Computed values

[HSEsol] GaB3N2P2, sheet, +1% uniaxial strain in its plane, at right angles to a shortest lattice vector (remark: doubtful): conduction band minimum below the vacuum level = 3.28 eV
[DFT (r2SCAN)] RbSmO2 in R-3m, +0.75% uniaxial strain along [0001]: density of electronic states g(E) within roughly 0.2 eV on either side of the Fermi level = 1.322 states/eV per atom, Fermi-surface average of vF = 0.244 10⁵ m/s, spin polarization near EF = 100 %, largest atomic spin magnetic moment = 4.882 μ_B
[rev-vdW-DF2] HfVS4 in C2/m: formation energy = -1.30 eV per atom
[DFT (LDA)] C20H16 in P-1 (remark: doubtful): electron effective mass m* = 4.99 m0